r2SCAN+rVV10 run on Pca2_1 ZrO2 (111) slab in vacuum (5 cation layers), polar axis c, with 4 × (O added as a peroxide) on each face per 46 Å² cell (remark: not checked against measurements) finished: bulk energy of the parent phase with respect to monoclinic P21/c bulk = 34.8 meV per cation, vacuum level difference between the polar faces (positive minus negative) = -1.22 eV, shift in bulk-based ionization potential from the bare-slab value (averaged over both surfaces) = 0.52 eV
rev-vdW-DF2 run on NH adsorbed on Co(0001) (remark: this method missed its lab check) finished: formation energy with NH3(g) and H2(g) as reference states = -0.36 eV
r2SCAN+rVV10 run on Hf0.5Zr0.5O2 in the tetragonal P42/nmc structure with Sr replacing 6.25% of the cations, charge-balanced by vacancies on 3.12% of the O sites, stress-free, one quasi-random Hf15Zr15Sr2O62 cell (remark: not checked against measurements; the tetragonal cell is distorted, and is tetragonal only on average) finished: computed band gap (counting any defect levels) = 4.43 eV
HSE06 on r2SCAN geometries run on a-InGaZnO4, O atom (bonded to 1 In and 2 Ga; 3.90 Å from the defect) at interstitial H (charge +1; as a hydroxyl; nearest metals Ga at 2.4 Å, Zn at 2.5 Å, Zn at 2.7 Å, Zn at 2.8 Å and Ga at 3.0 Å) (remark: such values missed their lab check; a learned potential made the glass) finished: oxygen-17 quadrupolar coupling C_Q = 5.90 MHz
r2SCAN-D4/SMD//B3LYP-D4 run on aqueous cleavage of the Ge-O bond of Ge(GeH3)3-OH (a cluster model of germanium) by HF2⁻, 3 further explicit waters, etchant at 1 mol/L, associative path (remark: this method missed its lab check) finished: ΔG‡(25 °C, largest rise from reactants or any earlier minimum) = 46.7 kJ/mol, log10(k_Eyring/s⁻¹) per bond at 25 °C with 1 mol/L etchant = 4.6
optB88-vdW//rev-vdW-DF2 run on Mo(PF3)6 adsorbed on Si-terminated tetragonal MoSi2(112) (remark: the same calculation in rev-vdW-DF2 missed its lab check) finished: E_ads (negative if bound) = -0.73 eV, energy of formation from Mo(s), HF(g), PH3(g) and H2(g) = -13.13 eV
rev-vdW-DF2 on r2SCAN+rVV10 geometries run on a-SiC:H with 42 at.% H (modeled as Si40C44H60), reaction Si-Si + H2 → Si-H + H-Si of one molecule with one Si-Si bond, mean over 3 typical bonds (remark: barely checked against measurements; the glass is a bond-switching model; probably about 0.2 eV too low, to judge by coupled cluster on molecules; at some sites a higher saddle may lie on the way; at some sites the search may have missed a lower form; at some sites the molecule is no longer intact at the start) finished: E_act with respect to the molecule's most favorable state next to the bond = 2.31 eV
PBEsol on HSE06 geometries run on HfZrO4 [Pc], Ga_Hf defect, polar orthorhombic phase, Hf and Zr in alternate (001) planes, charge +1, spin 1, about C1 symmetry (remark: a lower, rearranged state exists) finished: total spin population on the Ga atoms = -0.01 electrons, total spin population on the Hf atoms = -0.02 electrons, total spin population on the O atoms = 2.06 electrons, total spin population on the Zr atoms = -0.03 electrons
RPBE//rev-vdW-DF2 run on an adlayer of AlCl on Ru(0001), 1.02 nm² cell (remark: not checked against measurements; at best metastable in rev-vdW-DF2) finished: coverage-averaged adsorption energy at 11.8/nm², per adsorbate, negative when stable = -2.12 eV
DFT-PBEsol run on wurtzite GaN with 8.33% B on the cation sublattice, (0001) film at +1% biaxial strain, one quasi-random Ga44B4N48 cell, single domain (remark: the same calculation in r2SCAN+rVV10 missed its lab check) finished: substrate-clamped piezoelectric constant d33,f in the out-of-plane direction = 2.01 pm/V
DFT-PBEsol run on monoclinic Hf0.5Zr0.5O2 (P21/c), stress-free, one quasi-random Hf16Zr16O64 cell (remark: not checked against measurements) finished: relative energy with respect to the ferroelectric Pca2_1 phase = -56.4 meV per formula unit
RPBE//rev-vdW-DF2 run on reaction Co(CO)* → Co* + CO* on Co/Si-terminated CoSi(100) precovered with 13.7 Si per nm², 1.17 nm² cell (remark: the barrier may be too high, as the path starts above the reactants' lowest state; the saddle has no imaginary mode on a rigid slab) finished: intrinsic activation energy of the surface step, from the adsorbed reactant = 1.75 eV
transition-state theory on RPBE//r2SCAN+rVV10 run on otherwise H-covered 4H-SiC(0001) with bilayer steps, reaction NH2* → NH* + H* (decomposition of an adsorbed fragment; the group's H moves to a surface C atom that is two bonds from its site) at two neighbouring atoms of a step's edge (C-NH2 and bare C), 2.62 nm² cell (remark: r2SCAN+rVV10 missed its lab check on barriers; the reference surface relaxed to a lower form) finished: log k (base 10, s⁻¹), 1100 °C = 9.5, log k (base 10, s⁻¹), 1350 °C = 10.0, log k (base 10, s⁻¹), 1600 °C = 10.4
r2SCAN+rVV10 run on charge-compensated Al/Ga co-doped polar orthorhombic ZrO2 (Pca2_1) with Al on 6.25% and Ga on 6.25% of cation sites and vacancies on 3.12% of O sites, stress-free, one quasi-random Zr28Al2Ga2O62 cell (remark: not checked against measurements; the polar phase is strongly distorted) finished: average high-frequency dielectric constant ε∞ = 4.82
DFT (LDA) run on CaTiO3 in the perovskite structure with 1 vacant Ca site and 1 vacant O site for every 8 formula units, lowest arrangement found, stress-free, space group Pm, pseudocubic axes a ≤ b ≤ c, single domain at 0 K and fixed strain (remark: the same calculation in r2SCAN+rVV10 missed its lab check; functionals disagree over twofold along one direction; functionals give different space groups; the cell is polar, so this may be a frozen ferroelectric's response; r2SCAN+rVV10 overestimates undoped CaTiO3's permittivity) finished: lowest principal static dielectric constant = 45.3, intermediate principal static dielectric constant = 70.7, static dielectric constant κ along the highest-permittivity principal axis = 254
r2SCAN+rVV10 run on AlN:Lu (41.7 cat%), layered hexagonal structure with the layers fixed flat, stress-free, one quasi-random Al28Lu20N48 cell finished: volume per cation = 24.41 Å³, c/a axial ratio = 1.265